Calculated properties

Q: What does VASP (PBEsol with hybrid band edges) give for WS2, doped with 10^18 cm⁻³ As, grown at 600 °C with anion share 0.1 (remark: an upper limit)?
A: The log₁₀ of the charge carried by compensating defects in e per cm³ is 12.

Q: What does our DFT code (r2SCAN) give for GaSb (dopant: Zn, doping density: 10^18.77/cm³, growth: 600 °C at anion share 0.5) (remark: an upper limit)?
A: The log₁₀ of the charge carried by compensating defects in e per cm³ is 12.

Task: estimate the HSE06 defect energies in mass action result for WSe2 (dopant: Nb, doping density: 10^20.54/cm³, growth: 1100 °C at anion share 0.6) (remark: an upper limit).
Answer: log₁₀ of the charge carried by compensating defects in e per cm³ 12

Task: estimate the VASP (PBEsol) result for MgTe incorporating 17% ZnTe and 10^15.6 nitrogen atoms per cm³, grown at 700 °C with anion share 0.7 under a hydrogen pressure of 10^0 bar and subsequently heat-treated at 600 °C (remark: an upper limit).
Answer: log₁₀ of the charge carried by compensating defects in e per cm³ 12

Q: What does HSE (25% exact exchange in Si, 33% in Ge) defect energies with mass action give for GeSi grown at 500 °C with 43% Si and Ga doping of 10^19.62 cm⁻³ (remark: an upper limit)?
A: The log₁₀ of the charge carried by compensating defects in e per cm³ is 12.

Task: estimate the HSE06 defect energies in mass action result for aluminum-doped 4H-SiC with a doping concentration of 10^17.8 cm⁻³, annealed at 1200 °C after growth at 1600 °C, an anion share of 1 and a hydrogen pressure of 10^−1 bar (remark: hydrogen from H2 or its compound with the anion, whichever gives it the lower chemical potential; an upper limit).
Answer: log₁₀ of the charge carried by compensating defects in e per cm³ 12

Q: What does HSE (25% exact exchange, 33% in cubic BN) defect energies in mass action give for diamond (C), doped with 10^19.9 cm⁻³ B, grown at 1700 °C (remark: an upper limit)?
A: The log₁₀ of the charge carried by compensating defects in e per cm³ is 12.

Task: estimate the VASP (PBEsol with hybrid band edges) result for Ge, doped with 10^20.01 cm⁻³ Ga, grown at 750 °C.
Answer: log₁₀ of the charge carried by compensating defects in e per cm³ 12.68